Simulation summary

We ran r2SCAN+rVV10 on K4CeBi3S8 [R-3m] and found that its electron band mass is 0.39 mₑ.